At the RPBE//rev-vdW-DF2 level, the bond scission step c-[C(CC)CCH(O)CCHCH]* → c-[CCCH(O)CCHCH]* + C2* on Mo(111) (remark: not checked against measurements) shows a ΔE_rxn (species adsorbed separately) of 0.03 eV.
At the optB88-vdW//r2SCAN+rVV10 level, the reaction HfCp(NMe2)3 → Hf(C5H5)(NMe2)2* + NMe2* (HfCp(NMe2)3 = (cyclopentadienyl)tris(dimethylamido)hafnium) at a full inhibitor layer of benzenethiol (bound by PhSH → C6H5* + S* + ½ H2; 1.9 per nm²) on clean ruthenium (0001) surface (simulation cell cross-section 1.57 nm²) (remark: not checked against measurements; the inhibitors move aside, over an unknown barrier) shows a reaction energy to the adsorbed products, relative to the separated reactants of -0.35 eV.
At the ωB97M-V//r2SCAN+rVV10 level, the reaction C-H* + RuO4 → C-(RuO4·H)* at a full inhibitor layer of butanoic acid (bound by nPrCOOH + OH* → C4H7O2* + H2O; 0.7 per nm²) on methylated amorphous SiO2 (a model of SiOCH), with 2.8 Si-CH3 and 1.4 OH per nm² (1.45 nm² cell) (remark: not checked against measurements; one patch of a glass that a learned potential made; the slab may have a lower form) shows a reaction energy to the adsorbed products, relative to the separated reactants of -2.12 eV.